First-principles data

AlB2-type NbB2 (P6/mmm)
functional: rev-vdW-DF2
nearest-neighbor B-B distance: 1.790 angstrom
nearest B–Nb separation: 2.444 angstrom
nearest-neighbor Nb-Nb distance: 3.101 angstrom